Computed values

formula	space group	system	method	remark	defect formation enthalpy ΔHf [eV]
Au4In	C2/m	neutral gold vacancy (V_{Au}), 30-atom cell, Au-rich growth conditions	r2SCAN	-	0.2
Y3Pt8Cu	Cm	neutral Y-on-Pt antisite (site 1 of 4), 36-atom cell, from the pure elements	HSE06	doubtful: it includes the strain energy of another functional's geometry	0.3
Ni2CuAl3	P21/m	neutral copper vacancy (V_{Cu}), 24-atom host supercell, chemical potentials taken from the elemental phases	PBEsol	-	0.4
MgCd2Hg2Te5	Cm	neutral Hg interstitial, 30-atom cell, from the pure elements	AM05	doubtful: it includes the strain energy of another functional's geometry	1.1
Ru2NiAgAl6	Amm2	neutral nickel antisite on the ruthenium site (Ni_{Ru}) (next to 9 Al, 1 Ni and 4 Ru), 30-atom host supercell, chemical potentials taken from the elemental phases	OFR2	doubtful: it includes the strain energy of another functional's geometry	1.1
LaYO3	P-6m2	neutral yttrium vacancy (V_{Y}), 30-atom host supercell, chemical potentials taken from the elemental phases	r2SCAN	-	12.9
Pt4AuCu	P4/mmm	neutral gold antisite on the platinum site (Au_{Pt}) (next to 4 Cu and 8 Pt), 24-atom host supercell, chemical potentials taken from the elemental phases	MACE-MPA-0 (machine-learned potential)	-	0.2
Ga5Al3P5As3	P1	neutral gallium vacancy (V_{Ga}) (site 1 of 5), 32-atom host supercell, chemical potentials taken from the elemental phases	HSE06	doubtful: it includes the strain energy of another functional's geometry	3.4